- La₂MgP₂, (100)-cut slab, slab thickness of about 12 Å, surface indexed in the ordered cell: DFT-PBEsol unit-cell parameter a 3.987 Å, b lattice parameter 7.656 Å, ⟨dNN⟩ 2.813 Å, height difference Δz between the highest and lowest atoms 10.01 Å
- Zn₅MgSSe₅ in Pm: DFT-r2SCAN unit-cell parameter a 6.948 Å, b lattice parameter 4.001 Å, unit-cell parameter c 9.812 Å